Computed values

1. HfNb$_{3}$ (space group Fm$\bar{3}$m): vdW-DF-cx volume per atom 18 Å3/atom
2. MgMoRh2 (space group P4/mmm): r2SCAN volume per atom 15 Å3/atom